## Ru2Rh3CoAl6 in I4/mmm, neutral Ru-on-Rh antisite (site 2 of 2), 24-atom cell
vdW-DF-cx results
density of states N(E) averaged over approximately EF ± 0.4 eV: 0.375 states/eV per atom